First-principles data

According to r2SCAN with HSE06 band edges, a K-on-Cu antisite defect (K(Cu)) in CuBi₂KS₄ (space group Cmc2₁) has a (0/+) thermodynamic transition level above the valence band edge of 0.26 eV and a (0/+) thermodynamic transition level below the conduction band edge of 1.24 eV.
At the r2SCAN+rVV10 with HSE06 band edges level, Ga-site Si (Si(Ga)) in GaPoBr (space group P2₁/c) shows an unpaired electron count at charge +1 of 0.00, an unpaired electron count at charge 0 of 1 and an unpaired electron count at charge -1 of 0.00.
According to DFT-r2SCAN, the (001) surface of Fe6AlSi (space group P4/mmm) (ending in FeSi over 2 Fe) has a workfunction of 4.56 eV.
According to r2SCAN+rVV10 with HSE06 band edges, Si-site P (P(Si)) in Ac₃Si₂S₈I (space group C2/c) (at the defect's most favorable μ limit) (remark: further charges may be stable) has a formation energy in the +1 charge state with the Fermi level at the valence band maximum of -1.63 eV, a formation energy in the 0 charge state with the Fermi level at the valence band maximum of 1.25 eV, a formation energy in the -1 charge state with the Fermi level at the valence band maximum of 3.56 eV, a formation energy in the -2 charge state with the Fermi level at the valence band maximum of 7.00 eV and a formation energy in the -3 charge state with the Fermi level at the valence band maximum of 10.25 eV.
At the DFT-r2SCAN level, a (210) slab of rock-salt MnN (space group Fm3̄m) (top layer half a layer of MnN, then MnN) shows a magnetic moment within the atomic spheres of the uppermost Mn atoms of 3.60 Bohr magnetons.
At the r2SCAN+rVV10 level, MoS₂ (space group P6̄m2) shows an exfoliation energy per unit area of 14.3 meV/Å², an E_exfoliation of 41 meV/atom, an exfoliation energy relative to a lower-energy bulk stacking of 22.6 meV/Å² and a monolayer ionization potential of 6.17 eV.
According to DFT-r2SCAN, an excess electron self-trapped as a small polaron in pyrite-type PtP₂ (remark: no self-trapped carrier was found) has a trapping energy of 0.00 eV.
At the DFT-r2SCAN level, a (100) slab of Ni₃S₄ (space group Fd3̄m) (top layer Ni, then Ni₂S₄) shows a workfunction of 5.68 eV.
According to DFT-HSE06, Sb-site O (O(Sb)) in GaCdSbS (space group R3m) has a (0/+) thermodynamic transition level above the valence band edge of 0.90 eV and a (0/+) thermodynamic transition level below the conduction band edge of 0.01 eV.
According to DFT-HSE06, the (100) surface of Mg2SiO4 (space group Fd-3m) (ending in half a plane of Mg2O4 over Si, Mg2O4 and Si, from the bulk band edges) has a VBM depth below vacuum of 10.46 eV.
At the DFT-r2SCAN level, a neutral C vacancy (V(C)) in Ti₄SiC₂ (space group Cmcm) (C-rich limit) shows a formation energy before geometry optimization of 2.85 eV and a variation of the total magnetic moment of 0.0 Bohr magnetons.
At the r2SCAN with HSE06 band edges level, La-site Ca (Ca(La)) in AlMgLa₃S₇ (space group P6₃) shows an emission FWHM at 300 K for electron capture in charge state 0 of 0.44 eV.
According to r2SCAN+rVV10, ScBiTe₃ (space group R3m) has a strain ε of the layer when freed from the bulk of 0.2 %, a d_interlayer (bulk) of 10.32 Å and a shortest interlayer contact of 3.93 Å.
According to DFT-r2SCAN, a (0001) slab of Co₃Y (space group R3̄m) (top layer half a layer of Co, then Y) has a magnetic moment within the atomic spheres of the uppermost Co atoms of 1.95 Bohr magnetons and a magnetic moment within the atomic spheres of the uppermost Y atoms of 0.30 Bohr magnetons.
At the DFT-r2SCAN level, a dilute Si impurity in TiAlN₂ (space group P4/mmm) (remark: it replaces Ti; with a chemical potential of -2.86 eV for the replaced atom) shows a dissolution energy from the elemental solute of 0.04 eV.
According to DFT-HSE06, an Au–C defect pair (Au(Si)–Cᵢ) in Si (remark: Au_Si–C_i(+1) can rearrange into a lower defect; Au_Si–C_i can rearrange into a lower defect) has a net magnetic moment of the defect with charge +1 of 2 Bohr magnetons.